compound	symmetry	case	method	remark	result	observed
ordered Si0.5Ge0.5	Cc, monoclinic	P_Si center (next to 3 Ge and 1 Si), 16.7% P-doped	DFT (PBEsol)	-	lattice parameter a 11.76 Å; b 6.837 Å; unit-cell parameter c 6.357 Å; avg. dopant–NN distance (4 neighbors) 2.380 Å; volume change per atom -0.509 %	-
Ge2Sb4SeTe7	Cm	sheet, 1 layer	HSE06@PBE	doubtful	electron affinity (EA) 4.08 eV	-
(100)-oriented BaZn2Sn2 surface	P4/nmm, tetragonal	slab thickness = 9.5 Å	DFT (PBEsol)	-	average nearest-neighbor distance 2.858 Å; height difference between the highest and lowest nuclei in the film 7.326 Å; closest atom–atom distance 2.636 Å	-
Al2Cu	-	thin (101)-oriented layer, approximately 8 Å thick	DFT (PBEsol)	-	WF 4.51 eV	-
CsCl-type LaZn	Pm-3m, cubic	-	DFT (PBE)	-	average DOS within approximately ±0.4 eV of the Fermi level 0.970 states/eV per atom; direction-averaged ωp 4.738 eV; direction-averaged resistivity scaling figure of merit (ρ0λ) 11.58 10⁻¹⁶ Ω m²	-
ordered Mg0.25Zn0.75O	Pmm2, orthorhombic	N_O center (next to 2 Mg and 2 Zn), 12.5% N-doped	DFT (PBE)	doubtful	net magnetic moment of the simulation cell (spin only) 1 μB; largest atomic spin magnetic moment 0.570 μB	-
silver diphosphide	P21/c, monoclinic	-	DFT (PBEsol)	-	formation energy -0.04 eV/atom	formation enthalpy -43.3 kJ/mol (298.15 K)
MnCoF4	Cmmm, orthorhombic	-	r2SCANh	not the ground state	calculated energy band gap 3.38 eV	-